First-principles data

With HSE06, we obtain for CsRbTe2 [Pmc21] (+2% biaxial strain in the (001) plane, other dimensions held) (remark: without LO-TO splitting) a top zone-centre optical mode of 176 cm-1. With PET-OMAD-S (machine-learned potential), we obtain for tetragonal Cs2HgSiSe4 [I-4] (remark: without LO-TO splitting) a top zone-centre optical mode of 396 cm-1. Calculations on hexagonal LuLiO2 [P63/mmc] with PBEsol (remark: without LO-TO splitting) yield a top zone-centre optical mode of 891 cm-1. With r²SCAN, we obtain for cubic PbFeO3 [Pm-3m] (remark: without LO-TO splitting) a top zone-centre optical mode of 472 cm-1. With PBEsol, we obtain for rhombohedral MgHgS2 [R-3m] (at 6 GPa) (remark: without LO-TO splitting) a top zone-centre optical mode of 417 cm-1. Calculations on hexagonal hydrogen [P63/mmc] (at 1 GPa) with HSE06+D3 (remark: without LO-TO splitting) yield a top zone-centre optical mode of 4396 cm-1. With r²SCAN, we obtain for rhombohedral Na2LaO6I [R-3] (-1% biaxial strain in the (11-20) plane) (remark: without LO-TO splitting) a top zone-centre optical mode of 759 cm-1. With r²SCAN, we obtain for CsBrF [I4/mmm] (remark: without LO-TO splitting) a top zone-centre optical mode of 275 cm-1. Calculations on MgTlBiCl6 [P312] (-1.2% biaxial strain in the (11-20) plane) with PBEsol (remark: without LO-TO splitting) yield a top zone-centre optical mode of 273 cm-1. Calculations on trigonal TiW2CN2 [P3m1] with PET-OMat-S (machine-learned potential) (remark: without LO-TO splitting) yield a top zone-centre optical mode of 704 cm-1. Calculations on tetragonal La3O4Br [P4/mmm] with PBEsol (remark: without LO-TO splitting) yield a top zone-centre optical mode of 517 cm-1. With PET-OMAD-S (machine-learned potential), we obtain for tetragonal aluminum monoxycarbide [I-42d] (remark: without LO-TO splitting) a top zone-centre optical mode of 794 cm-1. Calculations on monoclinic MgBe2Te3 [Cc] with r²SCAN (remark: without LO-TO splitting) yield a top zone-centre optical mode of 455 cm-1. Calculations on tetragonal CsRbBr2F2 [I4mm] (at 4 GPa) with r2SCAN+D3(BJ) (remark: without LO-TO splitting) yield a top zone-centre optical mode of 313 cm-1. Calculations on orthorhombic V5Ag [Cmmm] with HSE06 (remark: without LO-TO splitting) yield a top zone-centre optical mode of 323 cm-1. With r²SCAN, we obtain for orthorhombic AuSb [Cmcm] (remark: without LO-TO splitting) a top zone-centre optical mode of 158 cm-1.